When a (001)-oriented IrNbSi surface (Pnma, #62) (10.9 Å film) is calculated with PW91 (remark: doubtful: it includes the strain energy of another functional's geometry), the surface energy σ is 2.7 J m⁻².
We ran PBEsol+D3 on a (110)-oriented zincblende BiTl surface (9.7 Å film) (remark: doubtful: the cells may differ in a second way, such as a distortion that only some of them made, so their differences needn't come from the stated change) and found that its electronic density of states near the Fermi level (within about 0.2 eV) is 0.125 states/eV per atom.
We ran DFT (PBE) on S_P (site 2 of 3) in ordered AlP0.75As0.25 (R3m, #160) (1 in 12) (remark: doubtful) and found that its total magnetic moment per cell is 0.334 Bohr magnetons and its largest atomic spin magnetic moment is 0.008 Bohr magnetons.
When ordered Ba0.5Sr0.5Hf0.75Zr0.25O3 (P4mm, #99) is calculated with DFT (PBEsol), the crystal density is 7.454 g/cc, the mean nearest-neighbour distance is 2.225 Å, the length of lattice vector a is 5.847 Å, the c-axis length is 8.268 Å, the mean nearest-neighbour (NN) distance of hafnium for a coordination number of 6 is 2.064 Å and the mean nearest-neighbour (NN) distance of zirconium for a coordination number of 6 is 2.078 Å.
When a (11-20)-oriented CoPd surface (P-6m2, #187) (6.6 Å film) is calculated with DFT (PBEsol), the mean nearest-neighbour distance is 2.421 Å, the geometric slab thickness excluding atomic radii is 5.442 Å and the shortest interatomic distance d_min is 2.290 Å.
We ran DFT (PBEsol) on a (001)-oriented InS2Se2Ta surface (P21/c, #14) (12.7 Å film) and found that its mean nearest-neighbour distance is 2.474 Å, its geometric slab thickness excluding atomic radii is 12.47 Å and its shortest interatomic distance d_min is 2.368 Å.
We ran DFT (PBE) on a (110)-oriented C2TaZr surface (P4/mmm, #123) (9.2 Å film) and found that its surface energy σ is 1.4 J m⁻².
When a (10-10)-oriented FeSb surface (P63/mmc, #194) (3.4 Å film) is calculated with DFT (PBEsol), the net spin moment is 1.2 μB/atom.